First-principles data

We ran HSE06-D3(BJ)//r²SCAN+rVV10 on bis(ethylcyclopentadienyl)ruthenium adsorbed on a full inhibitor layer of octylphosphonic acid (bound by OctPO3H2 + OH* → PC8H18O3* + H2O; 0.7 per nm²) on methylated amorphous SiO2 with 2.8 × 10¹⁴ Si-CH3/cm² and 1.4 × 10¹⁴ OH/cm² (SiOCH model) (simulation cell cross-section 1.45 nm²) (remark: not checked against measurements; one patch of a glass that a learned potential made; the slab may have a lower form) and found that its energy of molecular adsorption, with negative values meaning bound is -1.01 eV.

We ran optB88-vdW//r²SCAN+rVV10 on the reaction [C4H7O2]* + HfCp(NMe2)3 → NMe2* + [C4H7O2]Hf(C5H5)(NMe2)2* (HfCp(NMe2)3 = (cyclopentadienyl)tris(dimethylamido)hafnium) at a full inhibitor layer of butanoic acid (bound by nPrCOOH + OH* → C4H7O2* + H2O; 5.0 per nm²) on amorphous HfO2 with 6.7 OH per nm² (1.19 nm² cell) (remark: not checked against measurements; from a constrained structure, not a true saddle; one patch of a glass that a learned potential made) and found that its saddle-point energy relative to the isolated reactants is 3.13 eV and its barrier height measured from the adsorbed state is 4.20 eV.

We ran DFT (r2SCAN) on an O atom (bonded to 3 In and 1 Zn; 3.12 Å from the defect) at interstitial H (charge +1; as a hydroxyl; nearest metals Ga at 2.4 Å, Ga at 2.5 Å, In at 2.5 Å, In at 2.6 Å and Zn at 3.3 Å) in InGaZnO4 with an amorphous structure (remark: such values missed their lab check; a learned potential made the glass) and found that its C_Q (e²qQ/h) of ¹⁷O is 2.77 MHz and its asymmetry parameter of the nuclear quadrupole interaction is 0.73.

When a C atom (bonded to H and 2 C; one of 2 alike) of intact adsorbed PhSH on bare Ru(0001) surface (0.99 nm⁻² coverage) is calculated with r²SCAN ΔSCF on r²SCAN+rVV10 geometries (remark: not checked against measurements; at best metastable, as a reacted form is lower), the core-level C 1s binding-energy shift (relative to C bonded to H and 2 C in gaseous PhSH, 1.39 and 1.39 Å from its heavy neighbours, after adding the adsorbate-free surface's work function) is -0.51 eV, the initial-state part of the C 1s shift (relative to C bonded to H and 2 C in gaseous PhSH, 1.39 and 1.39 Å from its heavy neighbours, after adding the adsorbate-free surface's work function) is 2.35 eV and the final-state (screening) part of the C 1s shift (relative to C bonded to H and 2 C in gaseous PhSH, 1.39 and 1.39 Å from its heavy neighbours, after adding the adsorbate-free surface's work function) is -2.86 eV.